DFT results

R3m phase of InGaZnO4 with titanium impurities occupying 6.25% of the gallium lattice sites (7.7×10²⁰ per cm³), gallium and zinc occupying different crystal layers, neutral dopant superlattice, r2SCAN cell parameters of the undoped host, SOC excluded | TASK on r²SCAN geometries (remark: not checked against measurements; dopant states pin the Fermi level, so the carrier count is an estimate) | mean energy of the third-lowest Ti d level in the conduction band (above the valence band edge): 4.19 eV | bottom of the third-lowest Ti d level in the conduction band (above the valence band edge): 3.97 eV | top of the third-lowest Ti d level in the conduction band (above the valence band edge): 4.41 eV | filling of the third-lowest Ti d level in the conduction band: 0.0 % | share on Ti of the third-lowest Ti d level in the conduction band: 63 %
Ti-substituted SnO2 (P42/mnm, 3.12% of the Sn sublattice, dopant concentration 8.6×10²⁰ cm⁻³), periodic neutral impurities, r2SCAN lattice of the undoped host, spin-orbit coupling neglected | TASK on r²SCAN geometries (remark: not checked against measurements) | mean energy of the third-lowest Ti d level in the conduction band (above the valence band edge): 5.58 eV | bottom of the third-lowest Ti d level in the conduction band (above the valence band edge): 5.24 eV | top of the third-lowest Ti d level in the conduction band (above the valence band edge): 5.91 eV | filling of the third-lowest Ti d level in the conduction band: 0.0 % | share on Ti of the third-lowest Ti d level in the conduction band: 41 %